Simulation summary

Q: What does PBE0@PBE give for Mo4STe7 (Pm) (strained +2.4% in shear between [100] and [001])?
A: The theoretical minimum direct band gap is 1.832 eV.